DFT results

Q: What does r²SCAN+D4 give for AlBaGaS4 (P4/nbm, No. 125)?
A: The mean electron effective mass is 0.40 electron masses.

Task: estimate the r2SCAN result for AuKSi2 (P4/mmm, No. 123).
Answer: calculated band gap 0.36 eV

Task: estimate the OFR2 result for AsAuKRb (Amm2, No. 38) (remark: doubtful).
Answer: hole mass (harmonic mean over directions) 1.594 m_e

Q: What does PBEsol give for HfSeH2 (Pmn21)?
A: The elastic Debye temperature is 424.4 K.

Task: estimate the PBEsol result for ordered Al0.5Ga0.5 (P-6m2, No. 187).
Answer: density of states within about 0.2 eV of the Fermi level 0.425 states/eV per atom, Drude plasma energy (mean over directions) 13.07 eV, Drude plasma energy (in the basal plane) 12.71 eV, Drude plasma energy (along c) 13.76 eV, resistivity times mean free path, ρλ (mean over directions) 4.779 10⁻¹⁶ Ω m² and resistivity times mean free path, ρλ (in the basal plane) 5.031 10⁻¹⁶ Ω m²

Q: What does PET-MAD-S 1.6+D3(BJ) (machine-learned potential) give for LaLuV2O8 (I-4m2)?
A: The shear modulus (Hill average) is 39.11 GPa, the Young's modulus (Hill average) is 105.8 GPa, the highest zone-centre vibration of the computed cell is 871.9 cm⁻¹, the energy of mixing from LaVO4 and LuVO4 in the I41/amd structure is 30.98 meV/atom, the Poisson's ratio (Hill average) is 0.353 and the longitudinal speed of sound in a polycrystal is 5.621 km/s.

Task: estimate the PET-MAD-S 1.6 (machine-learned potential) result for MgPbF6 (Fm-3m) (remark: without LO-TO splitting).
Answer: highest zone-center phonon frequency 621 cm⁻¹

Q: What does r2SCAN give for Sn6Si3Ge (R3m) (+0.5% uniaxial strain along [11-20])?
A: The lowest optical phonon at the zone centre (negative if imaginary) is 32.20 cm⁻¹.

Q: What does PBEsol give for Ag2As3CuSr3 (R32, No. 155) (at 4 GPa)?
A: The volume is 22.2 Å³ per atom.

Task: estimate the HSE06 result for Lu2Zr2S7 (Fd-3m).
Answer: density 4.976 g/cm³, mean distance to the nearest neighbour 2.588 Å, lattice constant a 12.64 Å and mean distance from the S site to its first shell of neighbours 2.584 Å

Q: What does r2SCAN give for BaSeBr (Immm)?
A: The hole mass (harmonic mean over directions) is 1.984 m_e.

Q: What does LDA give for Hf2Ir2BiSb (P-4m2) (remark: without LO-TO splitting)?
A: The highest zone-center phonon frequency is 194 cm⁻¹.

Task: estimate the r²SCAN+SOC result for S2Sc3 (R-3m, No. 166).
Answer: volume 19.6 Å³ per atom

Q: What does PBEsol give for Cr3Fe3Ir2N2 (Fmmm, No. 69) (remark: doubtful)?
A: The net magnetic moment is 0.25 μB per atom.

Q: What does r²SCAN+rVV10 give for CaGe2PdRu (I-4m2, No. 119)?
A: The volume is 17.9 Å³ per atom.

Task: estimate the PET-MAD-S 1.6+D3(BJ) (machine-learned potential) result for ordered AuBr0.5I0.5 (P-421m, No. 113) (uniaxially strained by +0.5% along [110]).
Answer: lowest optical phonon at the zone centre (negative if imaginary) 21.43 cm⁻¹

Q: What does HSE06 give for AuNiRh4 (P4/mmm, No. 123)?
A: The formation energy is 0.15 eV per atom.

Q: What does PBEsol give for ordered Ga0.75Al0.25As0.5Sb0.5 (P3m1, No. 156) ((11-20) plane strained biaxially by -1%)?
A: The strain normal to the (11-20) plane is 0.751 %.

Task: estimate the r2SCAN result for CuO3V (Cm, No. 8).
Answer: formation energy -1.87 eV per atom

Task: estimate the vdW-DF3-opt2 result for Cu3VS3Se (R3m).
Answer: calculated band gap 0.95 eV

Q: What does r2SCAN give for AuPdSi2Sr (I-4m2, No. 119) (uniaxially strained by -1.2% along [110])?
A: The lattice constant a is 4.361 Å, the lattice constant c is 10.01 Å, the density is 7.801 g/cm³, the mean distance to the nearest neighbour is 2.641 Å, the shortest distance from Pd to its first shell of neighbours is 2.534 Å and the longest distance from Pd to its first shell of neighbours is 2.534 Å.

Q: What does HSE06 give for BrClH2K4O2 (Pm, No. 6)?
A: The calculated band gap is 5.29 eV.

Task: estimate the r2SCAN result for GeOSc3 (Pm-3m, No. 221).
Answer: volume 16.2 Å³ per atom

Task: estimate the MACE-MPA-0 (machine-learned potential) result for Mg4SeTe3 (R3m).
Answer: formation energy -0.97 eV per atom

Q: What does AM05 give for chalcopyrite As2CdGe (I-42d, No. 122) (uniaxially strained by +3% along [110])?
A: The volume is 25.6 Å³ per atom.

Task: estimate the LDA result for Cd2CuGaSe4 (I-42m, No. 121) (remark: doubtful: it includes the strain energy of another functional's geometry).
Answer: formation energy -0.47 eV per atom

Q: What does HSE06 give for MgNi2Zn3 (P6/mmm)?
A: The density of states within about 0.2 eV of the Fermi level is 0.371 states/eV per atom, the shear modulus (Hill average) is 46.43 GPa, the Young's modulus (Hill average) is 120.8 GPa, the elastic constant C11 is 147.2 GPa, the elastic constant C12 is 68.91 GPa and the elastic constant C13 is 70.04 GPa.

Q: What does PBEsol give for ordered Mg0.5Cd0.5GeP1.5As0.5 (P1, No. 1) (remark: doubtful)?
A: The static dielectric constant is 14.1.

Task: estimate the LDA result for SrGeSeO6 (P312) (on the lattice of SrGeTeO6).
Answer: calculated band gap 2.14 eV

Q: What does r2SCAN give for LiNaO2Zn (P3m1, No. 156)?
A: The lattice constant a is 3.273 Å, the lattice constant c is 5.767 Å, the density is 3.951 g/cm³ and the mean distance to the nearest neighbour is 2.042 Å.

Q: What does r2SCAN give for HgMg5Se4Te2 (P3m1, No. 156)?
A: The volume is 29.1 Å³ per atom.

Task: estimate the LDA result for GaAl3P2Bi2 (R3m).
Answer: lowest optical phonon at the zone centre (negative if imaginary) 30.26 cm⁻¹